Computed values

Co2FePt [P4mm] / r²SCAN / DOS within ~0.2 eV of EF: 0.780 states/eV per atom / average band velocity magnitude at EF: 3.606 10⁵ m/s / spin polarization ratio near the Fermi energy: -64.13 % / largest atomic spin magnetic moment: 3.037 μ_B